Computed values

Within r2SCAN ΔSCF on HSE06 geometries, a Si atom (bonded to 1 F at 1.58 Å and 3 O at 1.60 to 1.61 Å; bonded to the added F; 5.9 Å into the amorphous SiO2 from the interface) at an O dangling bond (backed by one Si) with F in place of the O (charge 0; 5.8 Å into the amorphous SiO2 from the interface) in a stack of SiO2/Si0.75Ge0.25(110) strained to Si (remark: atoms' shifts narrowly missed their lab check; one small model of the interface; the frozen core made Si's shifts 12% too large in test molecules) is found to have a core-level Si 2p binding-energy shift (relative to the same atom without the defect) of 0.50 eV.
Within HSE06, substitutional Ti on the Hf site in zircon-type hafnium(IV) silicate (charge -1, spin 1/2, about D2d symmetry, nucleus: O with 1 Si at 1.62 Å and 2 Hf at 2.12 to 2.25 Å, 4.05 Å from the atom with the most spin, mean of 8 alike) (remark: the sign means little, as η is near 1) is found to have a quadrupole coupling eQVzz/h of ¹⁷O of -2.84 MHz and a field-gradient asymmetry η of 0.93.
the elementary step HCHO* → HCO* + H* on (CH3)3CN-covered Mo(110) with 2.9 preadsorbed (CH3)3CN per nm² (slab area 1.75 × 10⁻¹⁴ cm² per cell) was studied in optB88-vdW//rev-vdW-DF2 (remark: not checked against measurements), where its reaction energy (each species adsorbed separately) equals -0.38 eV.
the reaction AlH2* + CuI* → AlH2I* + Cu* on Cu(111) was studied in harmonic transition-state theory on r2SCAN+rVV10//rev-vdW-DF2 (remark: the same calculation in rev-vdW-DF2 missed its lab check on barriers), where its log10 of the forward rate constant in s⁻¹ (200 °C, per site at unit coverages) equals 10.9, its log10 of the forward rate constant in s⁻¹ (300 °C, per site at unit coverages) equals 11.2, its log10 of the forward rate constant in s⁻¹ (400 °C, per site at unit coverages) equals 11.4 and its log10 of the backward rate constant in s⁻¹ (300 °C, per site at unit coverages) equals 11.9.